DFT results

Al2Ga2PSb3 (010) surface (Cm), 10.5 Å slab
functional: PET-MAD-S 1.6 (machine-learned potential)
surface energy per unit area: 0.61 J m⁻²

Sc4Y (110) surface (I4/m), 20.7 Å slab
functional: LDA
remark: doubtful: it includes the strain energy of another functional's geometry
surface energy per unit area: 1.36 J m⁻²

Zn2AgSc (110) surface (F-43m), 11.3 Å slab
functional: PBEsol
surface energy per unit area: 1.34 J m⁻²

Pd3Se (100) surface (Cmcm), 11.5 Å slab
functional: r2SCAN+SOC
remark: doubtful: it includes the strain energy of another functional's geometry
surface energy per unit area: 1.36 J m⁻²